## ScTaP2 (P-3m1), +3% biaxial strain in the (0001) plane
PET-MAD-S 1.6 (machine-learned potential) results
volume: 18.1 Å³/atom

## monoclinic Tl2MnO2F (C2/m)
PBE+U results
volume: 16.6 Å³/atom